Calculated properties

Q: What does r2SCAN+rVV10 give for C₁₄H₁₅NOS in Pc?
A: The stiffness coefficient c46 is 1.4 GPa.

Q: What does r2SCAN meta-GGA give for VGaAsO in P4/nmm?
A: The minimum vanadium–oxygen bond distance d_min is 2.06 angstrom and the minimum gallium–arsenic bond distance d_min is 2.51 angstrom.

Task: estimate the r2SCAN meta-GGA result for Pt₂Ge₃ in P2₁/m.
Answer: optical reflectivity R at 450 nm 53 %, optical reflectivity R at 550 nm 54 %, optical reflectivity R at 633 nm 56 % and optical reflectivity R at 650 nm 57 %

Task: estimate the r2SCAN meta-GGA result for K₂Tl₂SnO₆ in C2/m.
Answer: hull distance 5 meV atom⁻¹, atomization energy per atom 3.75 eV/atom, density ρ 6.46 g/cc and SOC-corrected formation energy -1.354 eV/atom

Q: What does r2SCAN+rVV10 give for Sr₃CaLa₂Te₆ in C2/m?
A: The N(EF) with SOC is 0.43 per eV per atom.

Q: What does r2SCAN+rVV10 give for C₆H₆CaCl₂N₂O in Pc?
A: The first-order pressure coefficient of the electronic gap is 7.6 meV/GPa, the computed hydrostatic deformation potential of the gap (dE_g/dlnV) is -0.11 eV, the computed hydrostatic deformation potential of the lowest direct gap (dE/d ln V) is -0.10 eV and the B is 14.4 GPa.

Task: estimate the r2SCAN meta-GGA result for K₃NdV₂O₈ in P2₁/m.
Answer: mean Bader effective charge QB of K 0.86 e, mean Bader effective charge QB of Nd 2.28 e, mean Bader effective charge QB of V 2.21 e and mean Bader effective charge QB of O -1.16 e

Q: What does r2SCAN meta-GGA give for LaCoNiSi2 in I-4m2?
A: The σ_abs/V for a small spherical nanoparticle in water at λ = 400–700 nm is 17 μm²/μm³ and the σ_abs/V for a small spherical nanoparticle in water at λ = 700–1350 nm is 8.8 μm²/μm³.